Simulation summary

When MgHgZn₂Se₄ in No. 82 is calculated with HSE, the calculated min. direct gap is 1.92 eV. When TaTe₄ in No. 124 is calculated with r²SCAN+rVV10, the equilibrium crystal shape (ECS) elongation is 1.44, the flatness of the equilibrium crystal shape is 1, the surface area fraction of the dominant form on the equilibrium crystal shape is 45 %, the Wulff-averaged surface energy is 0.29 J/m2, the nanoparticle formation energy (size 5 nm) is -0.209 eV/atom and the particle sphericity from the Wulff construction is 0.92. We ran r²SCAN+rVV10 on Ra₄TiAs₄ in No. 218 and found that its bulk modulus B is 39 GPa. We ran r²SCAN on the (210) surface of La2Sn2O7 in Fd-3m (remark: may be polar) and found that its surface energy γ is 1.74 J/m2. When TbFe₆Ga₆ in No. 71 is calculated with r²SCAN, the crystal density is 8.19 g/cm3, the energy above the convex hull of competing phases is -6 meV per atom and the total DOS at the Fermi energy is 0.41 per eV per atom. We ran HSE on GeSi₂O₆ in No. 15 and found that its calculated min. direct gap is 6.76 eV, its crystal density is 2.79 g/cm3 and its energy above the convex hull of competing phases is 21 meV per atom. We ran r²SCAN+rVV10 on NaNb₂TeSe₃ in No. 156 (remark: the magnetic order is undecided) and found that its total magnetic moment per atom is 0.00 μB per atom. When CuPt-ordered Ga₂AsP is calculated with r²SCAN (remark: with a line 68% as strong at 342 cm⁻¹), the dominant Raman peak position (shifts > 50 cm⁻¹) is 273 cm-1. We ran r²SCAN on a (1 1 0)-oriented ScWTc₂ surface in No. 225 and found that its adsorption energy of intact CH₄ (r²SCAN) is -0.12 eV. We ran r²SCAN+rVV10 on a (0 1 3)-oriented Sr₃Cu₄Ge₄ surface in No. 71 and found that its WF is 3.05 eV. We ran r²SCAN on ε-NbN and found that its ΔE_f is -1.09 eV/atom. Measurements on NbN (phase not stated) find a formation enthalpy of -56.2 kcal/mol (298 K). We ran r²SCAN+rVV10 on Mg₂SnGeN₄ in No. 31 and found that its calculated band-gap energy is 1.93 eV. When CoSc₇Br₁₂ in No. 148 is calculated with r²SCAN+rVV10, the average volume per atom is 26.1 Å3/atom. When CaZr₃O in No. 63 is calculated with r²SCAN, the equilibrium crystal shape (ECS) elongation is 1.06, the flatness of the equilibrium crystal shape is 1.268, the surface area fraction of the dominant form on the equilibrium crystal shape is 34 %, the Wulff-averaged surface energy is 1.16 J/m2, the nanoparticle formation energy (size 5 nm) is -0.784 eV/atom and the particle sphericity from the Wulff construction is 0.93. When the (001) surface of CsNaS in P4/nmm is calculated with r²SCAN, the VBM depth below vacuum is 2.61 eV. We ran r²SCAN on YMg₁₀Ag₂ in No. 69 and found that its total magnetic moment per atom is 0.00 μB per atom.